First-principles data

LuB2C2 [P4/mbm], metal: Mg by r²SCAN → reduction limit against Mg 0.00 V, capacity for Mg of the first step of reduction 0 mAh/g
Mg2Cd3S5 [R3m], metal: Mg by r2SCAN+rVV10 → reduction limit against Mg 0.91 V, capacity for Mg of the first step of reduction 294 mAh/g, oxidation limit against Mg 1.69 V, capacity for Mg of the first step of oxidation 98 mAh/g